Q: What does PBEsol (partly with r²SCAN force constants) + T-matrix and Boltzmann transport give for a C substitutional on As in c-BAs (1×10²⁰ cm⁻³ of defects in the -1 charge state, neglecting phonon-carrier scattering) (remark: the same calculation in r2SCAN missed its lab check on dopants that give free carriers; from a small supercell, whose images affect the defect strongly)?
A: The k_L (T = 300 K, boundary scattering length 20 nm) is 19.1 W/m·K, the k_L (T = 300 K, boundary scattering length 100 nm) is 54.6 W/m·K and the k_L (T = 300 K, boundary scattering length 1000 nm) is 126 W/m·K.

Task: estimate the HSE06 on r²SCAN+rVV10 geometries result for 7L-WSe2 in the AbA/BcB/CaC/AbA/BcB/CaC/AbA stacking configuration (atomic planes listed from the bottom, A/B/C for anions and a/b/c for cations) (remark: not checked against measurements).
Answer: projected weight of the highest-energy valence band state on layer 6 from the bottom 41 %, projected weight of the highest-energy valence band state on layer 7 from the bottom 14 %, CBM energy at 0.56 of the distance from Γ to K, referenced to the top-surface vacuum level -3.797 eV, fraction of the CBM probability density in layer 1 from the bottom 21 %, fraction of the CBM probability density in layer 2 from the bottom 36 % and fraction of the CBM probability density in layer 3 from the bottom 26 %

Task: estimate the r²SCAN+rVV10 result for the band of the bend of CH bonded to two C and Hf (the 2nd highest in wavenumber of 8 such; one mode per cell) at the reacting site after the step O-H* + Hf(MeCp)2Me(OMe) → O-Hf(MeCp)2(OMe)* + CH4 on hydroxylated α-Al2O3(0001) slab bearing 15.3 bridging OH per square nanometer of surface (1.4 nm² supercell) (remark: the product may have lower forms).
Answer: share of the assigned vibration in the band 78 %

Q: What does scalar-relativistic Hartree-Fock give for the Se–Cd pair (neutral atoms, isolated) (head-on impact, CM-frame energies, lowest electronic state obtained) (remark: not checked against measurements)?
A: The minimum interatomic separation R_min in a collision at 1000 eV is 0.654 Å and the minimum interatomic separation R_min in a collision at 3000 eV is 0.466 Å.

Task: estimate the ωB97M-V//ωB97X-D3(BJ) result for CoO(OH)⁻(g) → Co(OH)⁻(g) + O(g) (remark: not checked against measurements; unsure, as CCSD(T) disagrees).
Answer: E_diss at 0 K 5.51 eV

Q: What does LAK ΔSCF on r²SCAN geometries give for a Ga atom (neighbours O at 1.89, 1.93, 1.94 and 2.05 Å; H at 1.63 Å; nearest metal Zn at 3.18 Å; 1.63 Å from the defect) at an O vacancy holding one H (charge -1; as H on metal; the missing O was bonded to 2 In and 2 Ga; nearest metals Ga at 1.8 Å, Ga at 2.2 Å, In at 2.3 Å, In at 2.3 Å and Ga at 3.4 Å) in amorphous indium gallium zinc oxide with an atomic ratio of In:Ga:Zn = 4:1:1 (remark: not checked against measurements; a learned potential made the glass; the structure isn't a minimum in HSE06; it may ionize in a larger cell; metals trap two of the electrons, and in HSE06 such forms are almost never as stable as charge +1; without the cell's charged background, about 0.2 eV higher per unit of positive charge)?
A: The Ga 2p chemical shift in binding energy, referenced to the average of all Ga sites in the defect-free film is -0.05 eV.

Task: estimate the r2SCAN result for an O atom (bonded to 3 Ga; 2.49 Å from the defect) at interstitial H (charge -1; as H on metal; nearest metals Ga at 1.6 Å, Ga at 2.1 Å, Ga at 2.8 Å, Ga at 2.8 Å and Ga at 3.5 Å) in amorphous Ga2O3 (remark: such values missed their lab check; a learned potential made the glass; usually not the lowest form at this charge).
Answer: ¹⁷O C_Q 6.50 MHz and η_Q 0.24

Task: estimate the ωB97M-V/SMD//B3LYP-D4 with 12 explicit outer waters result for aqueous [WO2F3(H2O)]⁻ (octahedral, singlet).
Answer: total intrinsic atomic orbital (IAO) charge on the outer waters -0.10 e

Task: estimate the harmonic transition-state theory on rev-vdW-DF2 result for the reaction CH2C(C)C(CH3)CO* + O* → CHC(C)C(CH3)CO* + OH* on Ru(10-15) (remark: this method missed its lab check on barriers; the barrier may be far too high, as the path may not begin at the reactant's lowest pose).
Answer: log10 k_fwd (s⁻¹ per site, unit coverages) at 200 °C -10.4, log10 k_fwd (s⁻¹ per site, unit coverages) at 300 °C -6.2, log10 k_fwd (s⁻¹ per site, unit coverages) at 400 °C -3.3 and log10 k_b (s⁻¹ per site, unit coverages) at 300 °C -2.4

Q: What does HSE06 give for interstitial H near the GeO2/Ge(001) interface (interface 1, 6.3 Å deep in Ge, 2 bonded Ge neighbours when charged +1, 1 when charged -1) (remark: one site in one model; a metastable level; this method missed its lab check; includes rebonding)?
A: The vertical charge transition level above the Ge VBM (charge +1 → 0) is 0.60 eV, the Franck-Condon shift in the final state of the +1 → 0 charge transition is 0.08 eV and the mass-weighted distortion ΔQ (+1/0) is 7.8 amu^½ Å.

Task: estimate the r²SCAN+rVV10 result for a slab model of the orthorhombic Pca21 HfO2 (010) surface (free-standing, 6 cation layers) (unpassivated film, in-plane lattice biaxially strained by -3%, c is the polar axis) (remark: the same calculation in HSE06 missed its lab check; the k-mesh can miss a band edge).
Answer: ionisation energy I from bulk E_v (mean of top and bottom faces) 8.13 eV

Q: What does r²SCAN+rVV10 give for the reaction SiH3CH3(g) → SiH2CH3* + H* (dissociative adsorption) at two bonded surface atoms (bare Si and bare Si) on otherwise H-covered Si(110) (1.25 nm² cell)?
A: The d(Si–Si) at the TS (bond formed) is 2.88 Å, the TS distance between the H and Si atoms that become bonded is 1.59 Å, the TS bond length of the Si–H bond that is cleaved is 1.75 Å and the lower-bound estimate of the transition structure's imaginary frequency is 175 1/cm.

Task: estimate the PBEsol on rescaled r²SCAN geometries result for a free-standing 0.75 nm diameter [110] nanowire of TiN (Fm-3m) (14 atoms per repeat, as Ti7N7) (remark: this method missed its lab check on elements' work functions).
Answer: work function 3.81 eV

Task: estimate the harmonic transition-state theory on RPBE//rev-vdW-DF2 result for SiClCH3* dissociation to SiCH3* + Cl* on Si-terminated RhSi(011), a MnP-type structure indexed with b < a < c.
Answer: decadic logarithm of the forward rate coefficient in s⁻¹ at 200 °C 10.9, decadic logarithm of the forward rate coefficient in s⁻¹ at 300 °C 11.2, decadic logarithm of the forward rate coefficient in s⁻¹ at 400 °C 11.5 and log10 k_b (s⁻¹ per site, unit coverages) at 300 °C 8.3

Q: What does r2SCAN give for polar orthorhombic (Pca21) HfO2 with Mg on 3.12% of the cation sites and compensating vacancies on 1.56% of the O sites (clamped to the polar phase's (111) plane at +3% biaxial strain, in its own lowest orientation, one quasi-random Hf31MgO63 cell) (remark: not checked against measurements)?
A: The pseudocubic short-axis length is 5.093 Å, the b_pc (a_pc ≤ b_pc ≤ c_pc) is 5.111 Å and the longest cell edge in the pseudocubic setting is 5.326 Å.

Task: estimate the r²SCAN+rVV10 result for perovskite CaHfO3 ((111) film at +2% biaxial strain, space group P21/c) (remark: not checked against measurements).
Answer: effective co-ordination number of hafnium 6, maximum atomic displacement of Hf relative to its ideal position 0.00 Å and maximum atomic displacement of O relative to its ideal position 0.61 Å

Task: estimate the a collision-limit estimate on ωB97M-V//PBE0-D3(BJ) result for the gas-phase reaction [La(OiPr)3]2 → 2 La(OiPr)3 (remark: not checked against measurements).
Answer: log10 of an upper bound on the high-pressure rate constant in s⁻¹ at 200 °C -4.1, log10 of an upper bound on the high-pressure rate constant in s⁻¹ at 300 °C 0.5 and log10 of an upper bound on the high-pressure rate constant in s⁻¹ at 400 °C 3.7

Task: estimate the PBEsol result for polar orthorhombic HfO2 whose cation sites are 6.25% Gd and 6.25% Sc, with 3.12% of the O sites vacant to compensate (cell relaxed to zero stress, single Hf28Gd2Sc2O62 SQS, all units switched together through Pbcm, oxygen penetrating the cation planes) (remark: the same calculation in r2SCAN+rVV10 missed its lab check; real films switch at far lower fields).
Answer: intrinsic E_c from the steepest slope of the path (forward) 20.2 MV/cm and E_c,int from the path's maximum slope, backward direction 21.7 MV/cm

Q: What does PBEsol ΔSCF on r²SCAN+rVV10 geometries give for a C atom (in C2H6Si; bonded to 3 H and Si; C-Si 1.88 Å) of the adsorbed product of the step O-H* + O-SiMe2(NMe2)* → (O)2SiMe2* + HNMe2 (earlier: SiMe2(NMe2)2 binds at O-H and loses NMe2 as HNMe2) on a-InGaZnO4 (6.9 OH/nm²) (at a coverage of 0.86/nm²) (remark: its lab check passed, but had no case like this; one small patch, and a learned potential made the glass; the surface is metastable, as it has a lower form; the product may have lower forms)?
A: The C 1s XPS peak position on a binding-energy scale zeroed at the adsorbate-free surface's vacuum level and calibrated with one measured line is 288.74 eV.

Task: estimate the r2SCAN result for an In atom (with a share of the trapped electrons; neighbours O at 2.13, 2.17 and 2.30 Å; nearest metal Ga at 2.59 Å; 5.25 Å from the defect) at an O vacancy holding one H (charge -1; as H on metal; the missing O was bonded to 2 In and 1 Ga; nearest metals In at 2.0 Å, In at 2.3 Å, Ga at 2.4 Å, Ga at 3.0 Å and Zn at 3.5 Å) in amorphous indium gallium zinc oxide with an atomic ratio of In:Ga:Zn = 3:1:2 (remark: not checked against measurements; a learned potential made the glass; metals trap two of the electrons, and in HSE06 such forms are almost never as stable as charge +1; without the cell's charged background, about 0.2 eV higher per unit of positive charge; with the core hole its sign may differ).
Answer: In 1s binding energy shift in the initial-state approximation, relative to the In mean in the pristine film 0.45 eV and initial-state contribution to the In 1s binding energy shift, referenced to the same atom with no defect present -0.43 eV

Task: estimate the RPBE ΔSCF on r²SCAN+rVV10 geometries result for a C atom (in C3H9Si; bonded to 3 H and Si; one of 3 alike) of the adsorbed product of the step SiMe3(NMe2) → SiMe3* + NMe2* on bare Al(111) (coverage 0.91 per nm²) (remark: its lab check passed, but had no case like this; the product may have lower forms).
Answer: binding energy of the C 1s photoemission line (zero at the Fermi level, calibrated using one measured line) 283.94 eV

Task: estimate the LDA result for a parallel bilayer of InSe in AbbA AbbA stacking (anion sites in capitals, lowest plane first, at a biaxial strain of +4%) (remark: not checked against measurements).
Answer: E_rel (reference: AbbA BccB stacking) 109.66 meV per unit cell and interlayer separation measured between the facing planes of atoms 3.716 Å

Task: estimate the scalar-relativistic r²SCAN result for the Ag–Tl pair (neutral atoms, isolated) (lowest-energy state found, separate α and β spatial orbitals).
Answer: ⟨S^2⟩ at 0.4 Å separation 0.00, ⟨S^2⟩ at 0.45 Å separation 0.00, ⟨S^2⟩ at 0.5 Å separation 2.01, ⟨S^2⟩ at 0.6 Å separation 2.01, ⟨S^2⟩ at 0.7 Å separation 2.01 and ⟨S^2⟩ at 0.8 Å separation 2.01

Task: estimate the DLPNO-CCSD(T)/CBS//B3LYP-D4 plus ωB97M-V/SMD solvation result for the H3PO4-assisted hydrolysis of the Si–Si bond in the silicon cluster model SiH(SiH3)(OH)-SiH3 in aqueous solution (explicit solvation by 3 further H2O, 1 mol dm⁻³ etchant, by an associative mechanism) (remark: this method missed its lab check).
Answer: Gibbs free energy of the reactant complex relative to the separated reactants at 25 °C 17.5 kJ mol⁻¹, ΔG at 25 °C from the separated reactants to the first transition state (Si–O bond formation with hydrogen transfer) 107.2 kJ mol⁻¹, ΔG(separated reactants → intermediate adduct) at 25 °C 106.5 kJ mol⁻¹, G(TS2) − G(separated reactants) for Si–Si breaking with 2 H transfers at 25 °C 124.7 kJ mol⁻¹ and ΔG_PC relative to isolated reactants (T = 25 °C) -62.7 kJ mol⁻¹

Task: estimate the rev-vdW-DF2//r²SCAN+rVV10 result for the reaction Mo(MeCp)(CO)2(NO) → O* + C8H7MoNO2* (Mo(MeCp)(CO)2(NO) = dicarbonyl(methylcyclopentadienyl)(nitrosyl)molybdenum) at a full inhibitor layer of bis(dimethylamino)dimethylsilane (bound by SiMe2(NMe2)2 → SiC4H12N* + C2H6N*; 1.3 per nm²), less one molecule per cell, on bare W(110) surface (1.48 nm² surface unit cell) (remark: not checked against measurements).
Answer: reaction energy to the adsorbed products, relative to the separated reactants -9.91 eV

Task: estimate the ωB97M-V//ωB97X-D3(BJ) result for gaseous SO2 (name: sulfur dioxide) (remark: not checked against measurements).
Answer: adiabatic IE 12.37 eV, vertical electron affinity EA_v 0.79 eV and anion vertical electron detachment energy (VEDE) 1.49 eV

Q: What does rev-vdW-DF2 give for the band of the O-H stretch of OH bonded to three In (3 modes per cell) at the reacting site before the step O-H* + HfCl4 → O-HfCl3* + HCl on hydroxylated bixbyite In2O3(111) slab carrying 3.4 bridge-bonded OH per nm² (1.8 nm² supercell)?
A: The mean bond length ⟨r⟩ of the stretching bonds is 0.974 Å.

Q: What does ωB97X-D3(BJ) give for the reactant complex of the gas-phase protolysis SiCl4 + N2H4 → SiCl3NHNH2 + HCl (singlet)?
A: The Si–Cl separation for the bond that undergoes scission in the reaction is 2.08 Å, the Mayer bond order (MBO) of the Si–Cl bond cleaved during the reaction is 1.10, the H–N separation for the bond that undergoes scission in the reaction is 1.02 Å, the Mayer bond order (MBO) of the H–N bond cleaved during the reaction is 0.98, the distance between the Si and N atoms that become bonded in the reaction is 2.04 Å and the Mayer bond order of the Si–N bond formed in the reaction is 0.70.

Q: What does ωB97M(2)//PBE0-D3(BJ) give for the gas-phase reaction AlH2(NHMe) → AlH + MeNH2 (remark: not checked against measurements)?
A: The 298 K reaction enthalpy is 212.4 kJ mol⁻¹.

Task: estimate the RPBE on r²SCAN geometries result for Fe on Cu's site in Cu (Fm-3m) (remark: not checked against measurements).
Answer: solution energy of Fe relative to bulk Fe 0.75 eV

Task: estimate the RPBE result for B20 CoSi (remark: not checked against measurements).
Answer: squared intraband plasma frequency in energy units, ħ²ω_p² 0.638 eV²

Q: What does r2SCAN give for an In atom (bonded to 5 O; 2.70 Å from the defect) at interstitial H (charge +1; as a hydroxyl; nearest metals Zn at 2.7 Å, In at 2.7 Å, In at 2.9 Å, Zn at 3.0 Å and In at 3.2 Å) in a-In-Zn-O (cation ratio In:Zn = 2:1) (remark: not checked against measurements; a learned potential made the glass; without the cell's charged background, about 0.2 eV higher per unit of positive charge; with the core hole its sign may differ)?
A: The In 1s binding energy shift in the initial-state approximation, relative to the In mean in the pristine film is 0.10 eV and the initial-state contribution to the In 1s binding energy shift, referenced to the same atom with no defect present is 0.21 eV.